Computed values

Calculations on tetragonal Cd2SeTe (space group P-4m2) (uniaxial strain ∥ [100]: +3%, transverse dimensions constant) with r²SCAN yield a harmonic average of the effective mass of holes over crystal directions of 0.208 m_e, an energy relative to the unstrained structure of 5.423 meV per atom and a uniaxial stress σ (positive in tension) of 2.016 GPa. Calculations on monoclinic SrSn5Te6 (space group C2/m) with PBEsol (remark: doubtful: the gap is so narrow that the bands may be inverted) yield a harmonic average of the effective mass of holes over crystal directions of 0.087 m_e. Calculations on monoclinic C12H6N2O2S2 (space group P2_1/c) (under 6 GPa) with rev-vdW-DF2 yield a harmonic average of the effective mass of holes over crystal directions of 1.586 m_e. With PBEsol, we obtain for rhombohedral hexalithium uranate (space group R-3m) ((0001) plane strained biaxially by +3%, remaining dimensions unchanged) (remark: doubtful) a harmonic average of the effective mass of holes over crystal directions of 2.526 m_e. Calculations on hexagonal CHF3 (space group P6_3) (under 8 GPa) with LDA (remark: doubtful) yield a harmonic average of the effective mass of holes over crystal directions of 5.397 m_e. Calculations on otavite (cadmium carbonate) with PBEsol yield a harmonic average of the effective mass of holes over crystal directions of 1.642 m_e. Calculations on cubic Cs3LuF6 (space group Fm-3m) with SCAN+rVV10 (remark: doubtful) yield a harmonic average of the effective mass of holes over crystal directions of 4.431 m_e. With mTASK, we obtain for tetragonal MgMnSe2 (space group P-4m2) ((001)-plane biaxial strain: +2%) a harmonic average of the effective mass of holes over crystal directions of 0.605 m_e. With r²SCAN, we obtain for monoclinic lead aluminate (space group P2_1/m) a harmonic average of the effective mass of holes over crystal directions of 0.751 m_e. With r2SCAN+rVV10, we obtain for PbZrO3 (space group Pbam) (+2% biaxial strain in the (001) plane) a harmonic average of the effective mass of holes over crystal directions of 0.700 m_e. Calculations on SrLiSeF (space group P4/nmm) with PBEsol (remark: doubtful) yield a harmonic average of the effective mass of holes over crystal directions of 0.722 m_e. Calculations on tetragonal carbon diselenide (space group P4_2/mnm) with HSEsol (remark: doubtful) yield a harmonic average of the effective mass of holes over crystal directions of 0.845 m_e. Calculations on triclinic C4H10S (space group P1) with optB88-vdW yield a harmonic average of the effective mass of holes over crystal directions of 4.258 m_e. Calculations on Fr2AsOF5 (space group I4mm) with r2SCAN+D3(BJ) (remark: doubtful) yield a harmonic average of the effective mass of holes over crystal directions of 2.662 m_e. Calculations on monoclinic AsOF (space group Cc) ((100)-plane biaxial strain: +1%) with r²SCAN yield a harmonic average of the effective mass of holes over crystal directions of 1.701 m_e. Calculations on trigonal Sr3MgFe2O9 (space group P-3m1) ((0001)-plane biaxial strain: -1.5%) with r²SCAN (remark: doubtful) yield a harmonic average of the effective mass of holes over crystal directions of 1.213 m_e. With PBEsol, we obtain for rhombohedral In3GaAl3P7 (space group R3m) ((0001) plane strained biaxially by +2%, remaining dimensions unchanged) a harmonic average of the effective mass of holes over crystal directions of 0.251 m_e, an energy relative to the unstrained structure of 9.779 meV per atom and an average in-plane stress (tensile positive) of 3.396 GPa. With r2SCAN+D3(BJ), we obtain for monoclinic C7H4Cl2O (space group P2_1) ((001) plane strained biaxially by +3%, remaining dimensions unchanged) (remark: doubtful) a harmonic average of the effective mass of holes over crystal directions of 3.079 m_e. Calculations on trigonal Cd5ZnS3Se3 (space group P3m1) with r2SCAN+D3(BJ) yield a harmonic average of the effective mass of holes over crystal directions of 0.334 m_e. With LDA, we obtain for monoclinic gold trichloride (space group P2_1/c) ((001)-plane biaxial strain: -0.5%) (remark: doubtful) a harmonic average of the effective mass of holes over crystal directions of 3.185 m_e. With PBEsol+D3(BJ), we obtain for rhombohedral Ca3SiN3 (space group R-3) a harmonic average of the effective mass of holes over crystal directions of 0.982 m_e. With PBEsol, we obtain for monoclinic Ga2Al3AsSb4 (space group Cm) (uniaxial strain ∥ [010]: +2%, transverse dimensions constant) a harmonic average of the effective mass of holes over crystal directions of 0.090 m_e, an energy relative to the unstrained structure of 3.279 meV per atom and a uniaxial stress σ (positive in tension) of 1.922 GPa. With r²SCAN, we obtain for monoclinic B2SbAs (space group Cm) a harmonic average of the effective mass of holes over crystal directions of 0.278 m_e. Calculations on rhombohedral ScAl3N4 (space group R3m) with r²SCAN (remark: doubtful) yield a harmonic average of the effective mass of holes over crystal directions of 1.032 m_e. With r²SCAN, we obtain for tetragonal LiFeS2 (space group I-42d) a harmonic average of the effective mass of holes over crystal directions of 1.089 m_e and a highest spin magnetic moment among all atomic sites of 3.507 μB. Calculations on monoclinic ScInAl2N4 (space group C2/m) with PBEsol (remark: doubtful: two programs disagree under PBEsol) yield a harmonic average of the effective mass of holes over crystal directions of 0.527 m_e. Calculations on cubic BiTlF6 (space group Fm-3m) (uniaxial strain ∥ [001]: +2.4%, transverse dimensions constant) with HLE17 (remark: doubtful) yield a harmonic average of the effective mass of holes over crystal directions of 0.936 m_e. Calculations on rhodochrosite (MnCO3) (space group R-3c) (+2% uniaxial strain along [0001]) with r²SCAN (remark: doubtful) yield a harmonic average of the effective mass of holes over crystal directions of 3.583 m_e. Calculations on tetragonal KAgTlAlS4 (space group I-4) with LMBJ yield a harmonic average of the effective mass of holes over crystal directions of 1.861 m_e. Calculations on rhombohedral table salt (space group R3m) ((11-20)-plane biaxial strain: -1.5%) with r²SCAN yield a harmonic average of the effective mass of holes over crystal directions of 2.184 m_e, an energy relative to the unstrained structure of 0.456 meV per atom and an average in-plane stress (tensile positive) of -0.129 GPa. Calculations on hexagonal GeAt2 (space group P6_3mc) (in the SnAt2 lattice) with GAM (remark: doubtful) yield a harmonic average of the effective mass of holes over crystal directions of 0.775 m_e. Calculations on wurtz-kesterite copper zinc silicon sulfide ((001)-plane biaxial strain: -1.5%) with r²SCAN yield a harmonic average of the effective mass of holes over crystal directions of 0.885 m_e, an energy relative to the unstrained structure of 4.206 meV per atom and an average in-plane stress (tensile positive) of -2.438 GPa.